PBEsol ΔSCF on r2SCAN+rVV10 geometries run on hydroxylated (-111) face of monoclinic-phase HfO2 bearing 2.3 terminal and 2.3 bridging OH groups per square nanometer, surface O atom (bonded to H and Hf, and to Al of the adsorbate; accepting an H bond from O; level with the adsorbate-free surface's top heavy atom) beside intact adsorbed AlMe3, coverage 0.76 per nm² (remark: its lab check passed, but had no case like this) finished: core-level O 1s binding energy (from the vacuum level of the adsorbate-free surface, calibrated to one measured line) = 537.33 eV, core-level O 1s binding-energy shift (relative to the substrate's own line) = 1.99 eV
r2SCAN ΔSCF run on m-phase HfO2(010) film between TiN(001) contacts, O atom (bonded to 3 Hf at 2.12 to 2.18 Å and 1 Ti at 2.25 Å; 5.1 Å from the defect's centre; 2.2 Å into the monoclinic HfO2(010) from the electrode's outer plane) at an O vacancy (4.2 Å into the monoclinic HfO2(010) from the electrode's outer plane) in a stack (remark: atoms' shifts narrowly missed their lab check; one small model of the interface; the stack has a lower, rebuilt form; atoms move off their sites; the oxide's binding energies are probably too high) finished: core-level O 1s binding energy (from the Fermi level, calibrated to one measured line) = 531.73 eV
r2SCAN ΔSCF on r2SCAN+rVV10 geometries run on α-cristobalite SiO2(101) surface with 4.9 single silanol groups per nm², surface O atom (bonded to H and Si, and to Hf of the adsorbate; 0.2 Å above the adsorbate-free surface's top heavy atom) beside intact adsorbed HfCl4, coverage 0.61 per nm² (remark: its lab check passed, but had no case like this) finished: core-level O 1s binding energy (from the vacuum level of the adsorbate-free surface, calibrated to one measured line) = 539.97 eV, core-level O 1s binding-energy shift (relative to the substrate's own line) = 2.00 eV, initial-state part of the O 1s shift (relative to the substrate's own line) = 1.76 eV, final-state (screening) part of the O 1s shift (relative to the substrate's own line) = 0.24 eV
HSE06 ΔSCF on r2SCAN+rVV10 geometries run on bare monoclinic-phase ZrO2 (001) substrate, surface O atom (bonded to 4 Zr; 2.0 Å below the surface's top heavy atom; one of 4 alike) (remark: its lab check passed, but had no case like this; the surface is metastable, as it has a lower form) finished: core-level O 1s binding energy (from the vacuum level, calibrated to one measured line) = 536.00 eV, core-level O 1s binding-energy shift (relative to the substrate's own line) = 0.32 eV
HSE06 ΔSCF on r2SCAN+rVV10 geometries run on bare (0001) surface of α-Al2O3, surface O atom (bonded to 2 Al, and to Mo of the adsorbate; 0.1 Å below the adsorbate-free surface's top heavy atom) beside the adsorbed product of the step MoCl5 → MoCl4* + Cl*, coverage 0.73 per nm² (remark: its lab check passed, but had no case like this; the product may have lower forms) finished: core-level O 1s binding energy (from the vacuum level of the adsorbate-free surface, calibrated to one measured line) = 535.65 eV, core-level O 1s binding-energy shift (relative to the substrate's own line) = 0.41 eV
HSE06 ΔSCF on r2SCAN+rVV10 geometries run on CH3-terminated Si(111) (one CH3 per surface Si atom), O atom (bonded to 2 Si of the surface) of reacted H2O2 (split into H2O (with no bond to the surface) and O (on Si)), coverage 0.87 per nm² (remark: other products may be lower) finished: core-level O 1s binding energy (from the vacuum level of the adsorbate-free surface, calibrated to one measured line) = 534.76 eV
PBEsol ΔSCF on r2SCAN+rVV10 geometries run on amorphous InGaZnO4 surface at a coverage of 6.9 OH per nm², O atom (bonded to Mo, and to Zn of the surface) of intact adsorbed MoO2Cl2, coverage 0.86 per nm² (remark: its lab check passed, but had no case like this; one small patch, and a learned potential made the glass; the surface is metastable, as it has a lower form; partly dissociated, with a bond stretched by over 18%; at best metastable, as a reacted form is lower; a bond of the surface opens) finished: core-level O 1s binding energy (from the vacuum level of the adsorbate-free surface, calibrated to one measured line) = 535.84 eV, core-level O 1s binding-energy shift (relative to the substrate's own line) = 1.19 eV
r2SCAN ΔSCF on r2SCAN+rVV10 geometries run on pristine Cu(111), O atom (bonded to 3 Cu of the surface) of reacted O3 (split into O2 (on Cu) and O (on Cu)), coverage 1.14 per nm² (remark: other products may be lower) finished: core-level O 1s binding energy (from the Fermi level, calibrated to one measured line) = 528.66 eV
r2SCAN ΔSCF on r2SCAN+rVV10 geometries run on O-covered Mo(110) (0.50 ML, threefold sites, 2×1), surface O atom (bonded to 3 Mo, and to Al of the adsorbate; 0.2 Å above the adsorbate-free surface's top heavy atom) beside intact adsorbed AlMe2Cl, coverage 0.89 per nm² (remark: its lab check passed, but had no case like this; at best metastable, as a reacted form is lower) finished: core-level O 1s binding energy (from the Fermi level, calibrated to one measured line) = 530.97 eV
PBEsol ΔSCF on r2SCAN+rVV10 geometries run on Ru(0001), with a quarter layer of O in hcp hollows (2×2), surface O atom (bonded to 2 Ru, and to Mo of the adsorbate; 0.4 Å above the adsorbate-free surface's top heavy atom) beside reacted MoO2Cl2 (split into ClMoO2 (on O and Ru) and Cl (on Ru)), coverage 0.99 per nm² (remark: its lab check passed, but had no case like this; other products may be lower) finished: core-level O 1s binding energy (from the Fermi level, calibrated to one measured line) = 530.50 eV